1. Si-terminated NiSi2(111) with subsurface interstitial B, 2.0 boron atoms per nm², in the most stable of the sites lying 2.58 to 5.16 Å under the surface: rev-vdW-DF2 height of B relative to the top atomic plane of the clean surface -3.94 Å, nearest B–Si separation 1.87 Å, nearest B–Ni separation 2.02 Å, Bader charge on B -1.14 e
2. TS for inward diffusion of B at Mo(111), 1.9 B/nm², most stable subsurface site at depth ≤ 2.15 Å ↔ most stable site at depth 2.15–4.3 Å: rev-vdW-DF2 height of B relative to the top atomic plane of the clean surface -3.73 Å, nearest B–Mo separation 2.03 Å, Bader charge on B -0.75 e